formula  space group  theory  mean hole mass [mₑ]
CaCdI4  P2/m  r2SCAN+rVV10, averaged at 300 K  1.29
AgF5Se  Fmm2  r2SCAN, averaged at 300 K  2.38